DFT results

L21 VRu2Si, at 10 GPa
functional: DFT-r2SCAN
remark: not the ground state; without LO-TO splitting
top optical phonon: 323 cm⁻¹

KNS3 (R3m)
functional: DFT-HSE06
elastic constant C44: -1.85 GPa